DFT results

HSE06 hybrid DFT predicts that a (001)-oriented surface of ordered Sn$_{0.5}$Ge$_{0.5}$O$_2$ in C2/m (14.8-Å-thick slab) has a computed band gap of 4.13 eV.